Simulation summary

When CaLa2O4 (Fd-3m) is calculated with HSE06 hybrid DFT (remark: doubtful: it includes the strain energy of another functional's geometry), the formation energy is -3.30 eV/atom.

We ran r2SCAN meta-GGA on L10 AuPd (P4/mmm, No. 123) and found that its volume is 16.2 Å³/atom.

We ran DFT (PBEsol) on tetragonal MgMnSi (P4/nmm, No. 129) (+1.2% [001] uniaxial strain) and found that its volume is 15.2 Å³/atom.

We ran r2SCAN meta-GGA on rhombohedral Ge3PbTe4 (R3m, No. 160) (under an applied pressure of 1 GPa) and found that its median energy of the optical transitions is 2.219 eV.

We ran r2SCAN meta-GGA on rhombohedral BiO6Pb2Sc (R-3, No. 148) and found that its volume is 14.2 Å³/atom.

We ran MS0 on rhombohedral Cu3In2Sn3 (R-3m, No. 166) (using the Ag3In2Sn3 cell parameters) (remark: doubtful) and found that its density of states within about 0.2 eV of the Fermi level is 0.357 states/eV per atom.

We ran DFT (PBEsol) on tetragonal Pd6SbTa (P4/mmm, No. 123) and found that its volume is 15.5 Å³/atom.

We ran MS1 on tetragonal CaN2Ti (I-42d, No. 122) (remark: doubtful) and found that its electron effective mass is 1.51 m_e.

We ran TM on rhombohedral V4W (R-3m, No. 166) and found that its density of states within about 0.2 eV of the Fermi level is 1.434 states/eV per atom.

When rhombohedral Bi6O12Te (R-3, No. 148) is calculated with r2SCAN meta-GGA, the electron effective mass is 0.97 m_e.

We ran PET-OMat-S+D3(BJ) (machine-learned potential) on monoclinic C12H12O4 (C2/m, No. 12) (under an applied pressure of 3 GPa) (remark: without LO-TO splitting) and found that its highest zone-center phonon is 3164 cm-1.

We ran r2SCAN meta-GGA on In3NAsSb (Cm) (Cm order with 33% unlike pairs) and found that its density of states within about 0.4 eV of the Fermi level is 0.160 states/eV per atom.

We ran MACE-MPA-0 (machine-learned potential) on ZrRuCoGe (P-43m) and found that its volume is 14.7 Å³/atom.

We ran MACE-MPA-0 (machine-learned potential) on monoclinic Al4Cu2NbW (C2, No. 5) and found that its lowest optical phonon at the zone centre (negative if imaginary) is 21.23 cm⁻¹.

When trigonal InO3Sn (P-31m, No. 162) is calculated with LAK, the hole mass (harmonic mean over directions) is 0.912 m_e.

When tetragonal As2Ga3N (I-4m2, No. 119) (biaxially strained by -0.8% in the (001) plane) is calculated with PET-OMat-S+D3(BJ) (machine-learned potential), the volume is 18.4 Å³/atom.

When orthorhombic C6H2Cl2N2O (P2_12_12_1, No. 19) is calculated with rVV10, the lowest optical phonon at the zone centre (negative if imaginary) is 19.09 cm⁻¹.

We ran r2SCAN+D3(BJ) on trigonal As2CuGaSe6 (P-31c, No. 163) (remark: doubtful: the gap is so narrow that the bands may be crossed or inverted) and found that its calculated band gap is 0.03 eV.

When Ti2TaV3C4 (P-3m1) (at 12 GPa) is calculated with DFT (PBEsol), the volume is 10.7 Å³/atom.

We ran rev-vdW-DF2 on mitrofanovite Pt3Te4 (R-3m, No. 166) and found that its formation energy is -0.21 eV/atom.

We ran r2SCAN meta-GGA on triclinic Mg2MnO6Te (P1, No. 1) (parallel spin alignment) and found that its calculated band gap is 0.76 eV.

When tetragonal Au6NbPS8 (P-4m2, No. 115) is calculated with TASK, the calculated band gap is 0.61 eV.

When cubic AgGaLa2 (Fm-3m, No. 225) (using the La2AgSi cell parameters) is calculated with HSE06 hybrid DFT, the bulk modulus is 63 GPa.

When VCoGe (Pnma) (-2.4% biaxial strain in the (001) plane) is calculated with optB88-vdW (remark: doubtful: the average over energy may be far from the value at the Fermi level itself, and can even change the other way), the density of states within about 0.4 eV of the Fermi level is 0.902 states/eV per atom.